First-principles data

inverse spinel Fe2NiO4 [#74], transition: Curie / r2SCAN linear response / linear-response spin-wave stiffness constant 1423 meV Å²